[r²SCAN] monoclinic CsC2N5 (space group C2/c), Ge_C center (2-fold site), 1 out of 8: lattice parameter along the a axis = 8.463 Å, b-axis length = 11.49 Å, cell length c = 6.799 Å, ⟨dNN⟩ at the dopant site = 1.626 Å, volumetric strain based on volume per atom = 3.013 %
[WC] AlPSiS, V_Si⁰ center in a sheet, 48-atom supercell, referenced to the pure elements (remark: doubtful: it includes the strain energy of another functional's geometry): defect formation energy = 1.68 eV
[EAM (force field)] tetragonal AlCo2Ti2 (space group P4/mbm) (remark: doubtful: it relaxed to a cell whose proportions differ from the given one's by over 8%): bulk modulus K = 102 GPa
[r²SCAN] tetragonal PdRhBaSb2(100) surface (space group P4/nmm), 7.0 Å thick: mean NN distance = 2.785 Å, z_max − z_min of the slab's atomic positions = 4.988 Å, shortest interatomic contact = 2.563 Å
[r²SCAN] hexagonal ZnCuBa2 (space group P63/mmc): DOS within ~0.2 eV of EF = 0.859 states/eV per atom
[HSE] SrAl2S4 (space group Cccm), neutral Sr-on-Al antisite, 28-atom cell, from the pure elements (remark: doubtful: it includes the strain energy of another functional's geometry): defect formation energy = 1.61 eV
[WC] cubic GaAu2Mn(110) surface (space group Fm-3m), 4.5 Å thick (remark: doubtful: it includes the strain energy of another functional's geometry): surface energy σ = 1.18 J m-2
[HSE] Hf5S8Se2, 2D form: ionization potential (IP) = 6.74 eV
[LDA] rhombohedral IrAgCuBr6 (space group R3): DOS within ~0.4 eV of EF = 0.836 states/eV per atom, spin polarization around the Fermi energy = -9.58 %, maximum site-projected spin moment = 0.205 Bohr magnetons
[GGA-PBEsol] Ag4Au5Cu6 (space group R3): enthalpy of formation = 0.12 eV/atom
[optB88-vdW] tetragonal Al3Sc5N8 (space group P4mm), V_Sc⁰ center (site 1 of 4), 32-atom supercell, referenced to the pure elements (remark: doubtful: it includes the strain energy of another functional's geometry): defect formation energy = 9.03 eV
[LDA] rhombohedral Ga2In2PSb3 (space group R-3m), V_In⁰ center, 32-atom supercell, referenced to the pure elements (remark: doubtful: it includes the strain energy of another functional's geometry): defect formation energy = 1.34 eV
[HSE] tetragonal Au6Mg (space group P4/mmm): DOS within ~0.4 eV of EF = 0.239 states/eV per atom
[r²SCAN] monoclinic SnAgPd4(100) surface (space group C2/m), 16.8 Å thick: surface energy σ = 1.48 J m-2
[GGA-PBEsol] orthorhombic Ag2O3 (space group Fdd2), In_Ag center, 1 out of 12: substitution energy = -3.43 eV
[HSE] monoclinic RuK2Br6(001) surface (space group C2/m), 11.8 Å thick: electron affinity = 5.03 eV